With r2SCAN+rVV10, we obtain for the band of the O-H stretch of hydrogen-bonded OH bonded to Si (the highest in wavenumber of 3 such; one mode per cell) at the reacting site after the step O-H* + SiMe2(NMe2)2 → O-SiMe(NMe2)2* + CH4 on amorphous SiO2 with 4.1 OH/nm² (1.5 nm² per periodic cell) (remark: such values missed their lab check in r2SCAN+rVV10; one small patch, and a learned potential made the glass; the product may have lower forms; rough for a hydrogen-bonded group) an anharmonic vibrational frequency in the Morse approximation of 3220 cm⁻¹. With r2SCAN+rVV10, we obtain for the band of the O-H stretch of hydrogen-bonded OH bonded to two Al (one mode per cell) at the reacting site before the step O-H* + Hf(OMe)4 → O-Hf(OMe)3* + MeOH on surface-hydroxylated α-Al2O3(0001) with bridge-bonded OH at an areal density of 15.3 nm⁻² (1.4 nm² per periodic cell) (remark: such values missed their lab check in r2SCAN+rVV10; rough for a hydrogen-bonded group) an anharmonic vibrational frequency in the Morse approximation of 3375 cm⁻¹.